First-principles data

r2SCAN with half a core hole run on amorphous In-Ga-Zn-O (In:Ga:Zn = 5:1:3), O atom (neighbours Ga at 1.85 Å (which has 4 O), Zn at 1.97 Å (4 O), In at 2.24 Å (6 O), Zn at 2.47 Å (4 O)), melt-quench model no. 2, without defects, 1 eV smearing, energy calibration from the experimental ZnO peak position (remark: such values missed their lab check; a learned potential made the glass) finished: oxygen K-edge photoabsorption onset (defined by σ reaching 0.25 Mb) = 531.92 eV, intensity-weighted mean energy of the O K-edge absorption (528–548 eV) = 538.40 eV, 1st peak energy in O K-XANES (of 2 peaks) = 534.5 eV, position of the 2nd of 2 oxygen K-edge absorption peaks = 537.1 eV